Simulation summary

At the PBE0-D3(BJ) on r2SCAN+rVV10 geometries level, one H2O molecule in ordinary-density a-SiO2 constructed with a bond-switching algorithm (deepest energy well in a single cell, centered 2.93 Å from the closest atom of the undisturbed matrix, with a closest contact of 2.04 Å between H and O) (remark: not checked against measurements; the glass is a bond-switching model) shows an E_sol (vs. free gas, < 0 if bound) of -0.47 eV.
At the r2SCAN-D4//ωB97X-D3(BJ) level, the gas-phase ion-pair formation e⁻ + SiHMe(OEt) → SiMe(OEt)⁺ + H⁻ + e⁻ (remark: not checked against measurements) shows a thermochemical threshold at 0 K of 9.35 eV.